First-principles data

## monoclinic tungstia (#14), +1.5% (010) biaxial strain, out-of-plane dimension fixed
DFT-HSE06 results
remark: doubtful
hole mass (harmonic mean over directions): 1.543 m_e

## ordered Rb₂.₅Li₀.₅Sb₀.₅As₀.₅ (#160), keeping the K₅LiSbAs lattice
LAK results
hole mass (harmonic mean over directions): 1.241 m_e